{"compound": "VK2Cl4F", "space_group": "P4/mmm, #123", "method": "r2SCAN+U+rVV10 shifted to the HSE06 gap", "refractive index at 589 nm (across c)": 1.71, "refractive index at 589 nm (along c)": 1.60}
{"compound": "NiLaPoO6", "space_group": "C2, #5", "method": "r2SCAN+U shifted to the HSE06 gap", "refractive index at 589 nm (at 31° from c)": 2.12, "refractive index at 589 nm (at 33° from a)": 2.29, "refractive index at 589 nm (along b)": 2.38}
{"compound": "Na5FeCl8", "space_group": "Cmmm", "method": "r2SCAN+U+rVV10 shifted to the HSE06 gap", "refractive index at 589 nm (along a)": 1.74, "refractive index at 589 nm (along b)": 1.72, "refractive index at 589 nm (along c)": 1.75}
{"compound": "rubidium zinc indium bromide RbZnInBr4", "space_group": "P2_1/m, #11", "method": "r2SCAN+rVV10 shifted to the HSE06 gap", "refractive index at 589 nm (along b)": 1.98, "refractive index at 589 nm (at 32° from a)": 1.99, "refractive index at 589 nm (at 13° from c)": 2.05}
{"compound": "Cs2Y2SeS3", "space_group": "P3m1", "method": "r2SCAN+rVV10 shifted to the HSE06 gap", "refractive index at 589 nm (across c)": 2.32, "refractive index at 589 nm (along c)": 2.26}
{"compound": "calcium chromium fluoride CaCr2F12", "space_group": "P-1, #2", "method": "r2SCAN+U+rVV10 shifted to the HSE06 gap", "refractive index at 589 nm (at 29° from c)": 1.76, "refractive index at 589 nm (nearly perpendicular to the bc plane)": 1.78, "refractive index at 589 nm (at 14° from b)": 1.80}
{"compound": "CaLiBO3", "space_group": "Pbca, #61", "method": "r2SCAN shifted to the HSE06 gap", "refractive index at 589 nm (along a)": 1.68, "refractive index at 589 nm (along b)": 1.72, "refractive index at 589 nm (along c)": 1.67}
{"compound": "Cs2LiMnO4", "space_group": "Cmc21", "method": "r2SCAN+U shifted to the HSE06 gap", "refractive index at 589 nm (along a)": 1.87, "refractive index at 589 nm (along b)": 1.83, "refractive index at 589 nm (along c)": 1.86}
{"compound": "lithium terbium sulfide LiTbS2", "space_group": "R-3m, #166", "method": "r2SCAN shifted to the HSE06 gap", "refractive index at 589 nm (across c)": 2.48, "refractive index at 589 nm (along c)": 2.36}
{"compound": "ScLiSi2O6 pyroxene", "space_group": "C2/c, #15", "method": "r2SCAN shifted to the HSE06 gap", "refractive index at 589 nm (at 55° from a)": 1.68, "refractive index at 589 nm (along b)": 1.69, "refractive index at 589 nm (at 35° from c)": 1.69, "experiment": "refractive index = 1.702 (spodumene type, at 589 nm, least principal value)"}
{"compound": "V3SBr7", "space_group": "Cm, #8", "method": "r2SCAN+U+rVV10 shifted to the HSE06 gap", "refractive index at 589 nm (at 38° from c)": 2.27, "refractive index at 589 nm (at 38° from a)": 2.58, "refractive index at 589 nm (along b)": 2.84}
{"compound": "SnZnSi2O6", "space_group": "C2/c, #15", "method": "r2SCAN shifted to the HSE06 gap", "refractive index at 589 nm (along b)": 1.82, "refractive index at 589 nm (nearly perpendicular to the bc plane)": 1.86, "refractive index at 589 nm (at 10° from c)": 1.93}